According to DD-PBE0 on HSE06 geometries, Fe on Si's site in 4H-SiC in P63mc (4H polytype, charge 0, spin 2, on the hexagonal site of Si, about Cs symmetry, nucleus: Si with 4 C at 1.86 to 1.89 Å, 3.09 Å from the atom with the most spin, the higher in isotropic coupling's size of 2 such) (remark: the isotropic part lacks core polarization) has an isotropic ²⁹Si hyperfine coupling a of -6.56 MHz and an axial ²⁹Si hyperfine coupling b (A∥ = a + 2b) of -0.84 MHz.